Computed values

At the DFT-PBE level, ordered ZrPtGe0.5Si0.5(11-20) (R3m) (8.7 Å thick film) shows an electron affinity of 3.9 eV.

According to HSE03, a neutral Te-on-Ga antisite (site 3 of 3) in a sheet of GaTe (36-atom cell) (remark: doubtful) has an electron affinity of 4.3 eV.

According to MS2, cubic AlAs(110) (14.1 Å thick film) has an electron affinity of 4.5 eV. As measured, AlAs (F-43m) has an electron affinity of 3.5 eV (approximate value).

According to HSE06@PBE, CdHgZnS3(010) (Cm) (6.1 Å thick film) has an electron affinity of 4.1 eV.